AuInSn, (110) film, about 9 Å thick / GGA-PBE (remark: doubtful) / density of states within about 0.2 eV of the Fermi energy: 0.509 states/eV per atom
(11-20)-oriented rhombohedral NaInSe2 surface in R-3m, 7.9 Å thin film / vdW-DF / EA: 3.53 eV
orthorhombic PbGe3SSeTe2 in Pmm2 / GGA-PBE (remark: doubtful: the cell and its end members may not have kept one structure) / mixing energy relative to Pb4SSeTe2 and Ge4SSeTe2 in the Pmm2 structure: 3.119 meV/atom
covellite CuS / LDA / density of states within about 0.4 eV of the Fermi energy: 0.331 states/eV per atom
orthorhombic Pt10In2AsP in Pmmm / GGA-PBE (remark: doubtful: it includes the strain energy of another functional's geometry) / formation enthalpy: -0.35 eV/atom
cubic Sr2SnPbO6 in Fm-3m / MACE-MPA-0 (machine-learned potential) / Voigt–Reuss–Hill shear modulus: 39.25 GPa / Hill-averaged Young's modulus: 106.9 GPa / second-order elastic constant C11: 250.9 GPa / second-order elastic constant C12: 68.37 GPa / second-order elastic constant C44: 20.49 GPa / ω_max(Γ) of the simulation cell: 746.0 1/cm
TaNb3Ru4 in Cmmm, (010) surface, 11.9 Å film / GGA-PBEsol / surface formation energy: 3.17 J/m^2
tetragonal BaO2 in I4/mmm / r²SCAN / calculated band-gap energy: 2.74 eV